Simulation summary

Mg₂Pt₉Sn (P4/mmm) by DFT (r2SCAN) => principal EFG component Vzz at the Mg site -0.03 ×10²¹ V/m², principal EFG component Vzz at the Sn site 2.54 ×10²¹ V/m², EFG asymmetry parameter η at the Sn site 0.00
Sc3PdAl3Ge2 (P-62m) by DFT (r2SCAN) => principal EFG component Vzz at the Sc site 0.39 ×10²¹ V/m², EFG asymmetry parameter η at the Sc site 0.21, size of the Sc NMR quadrupolar coupling CQ 2.10 MHz, Sc NQR frequency ν_NQR (highest line) 0.447 MHz, principal EFG component Vzz at the Pd site -0.50 ×10²¹ V/m², EFG asymmetry parameter η at the Pd site 0.00
YRhB₄ (I4/mmm) by DFT (r2SCAN) => principal EFG component Vzz at the Rh site 3.99 ×10²¹ V/m², EFG asymmetry parameter η at the Rh site 0.14
C₁₄H₁₂O₁₀Pb₂S₂ (P2₁/c) by r²SCAN+rVV10 => principal EFG component Vzz at the Pb site -13.1 ×10²¹ V/m², EFG asymmetry parameter η at the Pb site 0.39, principal EFG component Vzz at the S site -0.98 ×10²¹ V/m², EFG asymmetry parameter η at the S site 0.28, size of the S NMR quadrupolar coupling CQ 1.65 MHz, S NQR frequency ν_NQR (highest line) 0.836 MHz
K₂Mg₂InCl₇ (I4/mmm) by r²SCAN+rVV10 => principal EFG component Vzz at the K site -0.88 ×10²¹ V/m², EFG asymmetry parameter η at the K site 0.00, size of the K NMR quadrupolar coupling CQ 1.28 MHz, K NQR frequency ν_NQR (highest line) 0.640 MHz, principal EFG component Vzz at the Mg site -0.25 ×10²¹ V/m², EFG asymmetry parameter η at the Mg site 0.00
YZr2Ru (Immm) by DFT (r2SCAN) => principal EFG component Vzz at the Ru site 6.03 ×10²¹ V/m², EFG asymmetry parameter η at the Ru site 0.83, size of the Ru NMR quadrupolar coupling CQ 67.1 MHz, Ru NQR frequency ν_NQR (highest line) 18.2 MHz
Y₄Mg₃ (P6/mmm) by DFT (r2SCAN) => principal EFG component Vzz at the Mg site 0.91 ×10²¹ V/m², EFG asymmetry parameter η at the Mg site 0.51, size of the Mg NMR quadrupolar coupling CQ 4.38 MHz, Mg NQR frequency ν_NQR (highest line) 1.26 MHz
CaPaNi₂P₂ (P3̄m1) by DFT (r2SCAN) => principal EFG component Vzz at the Ca site -0.99 ×10²¹ V/m², EFG asymmetry parameter η at the Ca site 0.00, size of the Ca NMR quadrupolar coupling CQ 0.977 MHz, Ca NQR frequency ν_NQR (highest line) 0.209 MHz, principal EFG component Vzz at the Ni site 6.12 ×10²¹ V/m², EFG asymmetry parameter η at the Ni site 0.00
Yb2AlSi2 (P4/mbm) by DFT (r2SCAN) => principal EFG component Vzz at the Al site -1.14 ×10²¹ V/m², EFG asymmetry parameter η at the Al site 0.00, size of the Al NMR quadrupolar coupling CQ 4.06 MHz, Al NQR frequency ν_NQR (highest line) 1.22 MHz, principal EFG component Vzz at the Si site -3.95 ×10²¹ V/m², EFG asymmetry parameter η at the Si site 0.07
SrC₂O₂N₂ (R3c) by DFT (r2SCAN) => principal EFG component Vzz at the Sr site -7.73 ×10²¹ V/m², EFG asymmetry parameter η at the Sr site 0.55, size of the Sr NMR quadrupolar coupling CQ 57.0 MHz, Sr NQR frequency ν_NQR (highest line) 9.27 MHz
C₆H₁₆Cl₂CuN₈O₂S₂ (P2₁/c) by r²SCAN+rVV10 => principal EFG component Vzz at the Cl site 1.42 ×10²¹ V/m², EFG asymmetry parameter η at the Cl site 0.80, size of the Cl NMR quadrupolar coupling CQ 2.81 MHz, Cl NQR frequency ν_NQR (highest line) 1.55 MHz
BiSb₇Te₁₂ (C2/m) by r²SCAN+rVV10 => principal EFG component Vzz at the Bi site 5.31 ×10²¹ V/m², EFG asymmetry parameter η at the Bi site 0.15, size of the Bi NMR quadrupolar coupling CQ 54.2 MHz, Bi NQR frequency ν_NQR (highest line) 9.02 MHz